Gallium incorporated on the aluminum sublattice (5-fold site) in Al3Ba2In5 in C222, #21 (1 in 9) was studied in optB88-vdW, where its density of states within about 0.4 eV of the Fermi level equals 0.299 states/eV per atom.
Within HSE06, a neutral scandium vacancy defect in InPt2ScSr in I-4m2, #119 (25-atom cell) is found to have a density of states within about 0.4 eV of the Fermi level of 0.480 states/eV per atom.
Cd2Pd9Ta in P4/mmm, #123 was studied in r2SCAN, where its density of states within about 0.4 eV of the Fermi level equals 0.641 states/eV per atom.
AlB2 in P6/mmm was studied in BEEF-vdW, where its density of states within about 0.4 eV of the Fermi level equals 0.109 states/eV per atom.
Within r2SCAN, a neutral cobalt vacancy defect (site 2 of 2) in Co2CuNi in I-4m2, #119 (32-atom cell) is found to have a density of states within about 0.4 eV of the Fermi level of 0.806 states/eV per atom, a spin polarisation near the Fermi level of -66.69 %, a net spin moment of the cell of 33.79 μB and a largest spin moment on one atom of 2.092 μB.
Neutral hydrogen in an interstitial position in Ag3Au8In2 in Cmmm, #65 (26-atom cell) was studied in rev-vdW-DF2, where its density of states within about 0.4 eV of the Fermi level equals 0.293 states/eV per atom.
MgNiSc2 in P4/mmm, #123 was studied in r2SCAN+SOC, where its density of states within about 0.4 eV of the Fermi level equals 0.716 states/eV per atom.
Within PBEsol, lead incorporated on the scandium sublattice in AlB2-type B2Sc in P6/mmm, #191 (1 in 8) is found to have a density of states within about 0.4 eV of the Fermi level of 0.312 states/eV per atom.